Simulation summary

We ran HISS on the (100) surface of MnFe7 (space group I4/mmm) (7.9 Å film) and found that its calculated band-gap energy is 0.00 eV. We ran r2SCAN on Pt2PdTe6 (space group #162) and found that its formation enthalpy is -0.40 eV/atom. We ran PBEsol on the (10-10) surface plane of TiVInC (space group #186) (d_slab = 13.2 Å) and found that its surface energy is 2.63 J/m². We ran r2SCAN on a neutral titanium vacancy in TiNb3C3 (space group #160) (28-atom supercell) and found that its average outward relaxation of the first-neighbor shell around the defect is 0.034 angstrom and its max. displacement of host atoms is 0.105 angstrom. We ran r2SCAN on LiSc2Ni (space group #123) and found that its a is 3.190 angstrom, its cell length c is 7.405 angstrom, its ρ is 3.428 g/cm3, its avg. NN distance rNN is 2.822 angstrom and its average distance d_avg from Li to the 12 nearest atoms is 3.161 angstrom. We ran HSE06 on Si substituting for Ga (11-fold site) in TiIrGa5 (space group P4/mmm) (10% Si) and found that its DOS within ~0.4 eV of EF is 0.322 states/eV per atom. We ran vdW-DF-C09 on WSO2 (space group P4/mmm) and found that its Hill shear modulus is 90.11 GPa, its VRH Young's modulus is 231.8 GPa, its VRH Poisson's ratio is 0.286, its polycrystalline longitudinal sound velocity is 7.056 km s⁻¹, its vt (polycrystal) is 3.862 km s⁻¹ and its θD from the mean sound velocity is 498.3 K. We ran HSE06+D3 on an isolated sheet of ZrICl (space group #12) (2-layer slab) and found that its avg. NN distance rNN is 2.741 angstrom, its vertical distance between the top and bottom atoms is 11.73 angstrom and its average spacing between adjacent layers is 7.306 angstrom. We ran MACE-MPA-0 (machine-learned potential) on Ba2Sc2Cu2Te3Se3 (space group #8) and found that its atomic volume is 27.6 Å³ per atom. We ran vdW-DF-cx on IrRuRh3Pt2 (space group #8) and found that its DOS within ~0.4 eV of EF is 1.285 states/eV per atom. When neutral interstitial calcium in CaNiCu4 (space group #187) (36-atom supercell) is calculated with HSE06, the DOS within ~0.4 eV of EF is 0.284 states/eV per atom. We ran LDA on a sheet of CaS2C2O6F6 (space group R-3) (1 layer) and found that its calculated smallest direct gap is 6.963 eV. We ran r²SCAN+rVV10 on platinum replacing hafnium in 1T-HfSe2 (1 of 9 replaced) and found that its a is 3.729 angstrom, its cell length c is 6.231 angstrom, its doped-site bond distance d_avg, averaged over the 6 nearest neighbours is 2.561 angstrom and its change in cell volume per atom is -0.883 %. When Pb5SSe3Te (space group Cm) is calculated with LDA (remark: doubtful), the me* is 0.12 m_0. We ran PBEsol on In substituting for Si in FeSi (space group Pm-3m) (1 in 16) and found that its substitution energy is 2.94 eV. We ran PBEsol on the (010) surface plane of Ba2SiO4 (space group #11) (d_slab = 8.5 Å) and found that its ionization potential is 5.37 eV.